formula	system	method	Wiberg index of the scissile Al–N bond to the leaving group	net atomic charge of the aluminum centre from intrinsic atomic orbitals [e]	leaving-nitrogen IAO charge [e]	Wiberg bond index of the forming Al–F bond
the first transition state in the aqueous cleavage of the Al-N bond of Al(OH)2(H2O)-NHAl(OH)2(H2O) (a cluster model of AlN) by HF with H3O⁺	3 further explicit waters, etchant at 1 mol/L, its parts already together, a path on which the metal first binds the new group; at this point: Al-F forms	ωB97M-V/SMD//B3LYP-D4	0.46	1.49	-1.04	0.15